Task: estimate the r2SCAN result for orthorhombic Sr3Mg2Zn9 (space group Immm).
Answer: absorption of a small sphere in water (400 to 700 nm) 17 μm²/μm³ and absorption of a small sphere in water (700 to 1350 nm) 3.8 μm²/μm³

Task: estimate the r2SCAN result for tetragonal ScTiRh4Al2 (space group P4/mmm).
Answer: interband ε2 (0.5 eV) 12, interband ε2 (0.75 eV) 13, interband ε2 (1 eV) 20, interband ε2 (1.25 eV) 25, interband ε2 (1.5 eV) 22 and interband ε2 (2 eV) 20

Task: estimate the r2SCAN result for orthorhombic Ti6VGa (space group Amm2).
Answer: plasma frequency 1.61 eV, rms Fermi velocity 1.47 ×10⁵ m/s, resistivity times mean free path 31.0 ×10⁻¹⁶ Ω m², lowest plasma frequency 1.32 eV, highest plasma frequency 1.85 eV and resistivity times mean free path along best axis 23.1 ×10⁻¹⁶ Ω m²

Q: What does r²SCAN+U give for orthorhombic CdNiSnO4 (space group Imma)?
A: The field gradient Vzz (Cd) is -2.66 ×10²¹ V/m², the field gradient's asymmetry (Cd) is 0.69, the field gradient Vzz (Ni) is 3.39 ×10²¹ V/m², the field gradient's asymmetry (Ni) is 0.08, the quadrupole coupling size (Ni) is 13.3 MHz and the highest NQR line (Ni) is 6.64 MHz.